Task: estimate the r2SCAN result for Y4TiO4Se4 in C2/m.
Answer: mean Bader charge (Y) 2.13 e, mean Bader charge (Ti) 1.97 e, mean Bader charge (O) -1.39 e and mean Bader charge (Se) -1.24 e

Task: estimate the r2SCAN result for NiRuGa2 in Fm-3m.
Answer: mean Bader charge (Ni) -0.20 e, mean Bader charge (Ru) -0.78 e and mean Bader charge (Ga) 0.49 e

Q: What does r2SCAN give for Mn2CrV in P4/mmm?
A: The mean Bader charge (V) is 0.54 e, the mean Bader charge (Cr) is 0.17 e and the mean Bader charge (Mn) is -0.35 e.

Task: estimate the r2SCAN result for Sn2In2Sr3 in C2/m.
Answer: mean Bader charge (Sr) 1.36 e, mean Bader charge (In) -0.75 e and mean Bader charge (Sn) -1.29 e

Task: estimate the r2SCAN+rVV10 result for Pt3Fr2Te4 in Fmmm.
Answer: mean Bader charge (Fr) 0.79 e, mean Bader charge (Pt) -0.46 e and mean Bader charge (Te) -0.04 e

Task: estimate the r2SCAN result for Ga3Pt4Mg2 in Cmce.
Answer: mean Bader charge (Mg) 1.64 e, mean Bader charge (Pt) -1.31 e and mean Bader charge (Ga) 0.65 e

Task: estimate the r2SCAN+rVV10 result for Y4MgTe5 in I4/m.
Answer: mean Bader charge (Y) 1.63 e, mean Bader charge (Mg) 1.60 e and mean Bader charge (Te) -1.63 e

Q: What does r2SCAN give for Sn3Sc2 in Fdd2?
A: The mean Bader charge (Sc) is 1.40 e and the mean Bader charge (Sn) is -0.93 e.

Task: estimate the r2SCAN result for CePuMg2Hg4 in R-3m.
Answer: mean Bader charge (Ce) 1.43 e, mean Bader charge (Pu) 1.27 e, mean Bader charge (Mg) 1.44 e and mean Bader charge (Hg) -1.40 e

Q: What does r2SCAN+rVV10 give for C8H16Cl2N2OPtS in P-1?
A: The mean Bader charge (Cl) is -0.53 e.

Task: estimate the r2SCAN+U result for ZnCuP4O12 in C2/c.
Answer: mean Bader charge (Cu) 1.40 e, mean Bader charge (Zn) 1.51 e, mean Bader charge (P) 3.89 e and mean Bader charge (O) -1.54 e

Q: What does r2SCAN+rVV10 give for C4H10Cl2NOP in P2_1/c?
A: The mean Bader charge (C) is 0.08 e, the mean Bader charge (H) is 0.07 e, the mean Bader charge (P) is 3.37 e, the mean Bader charge (O) is -1.49 e, the mean Bader charge (N) is -1.65 e and the mean Bader charge (Cl) is -0.62 e.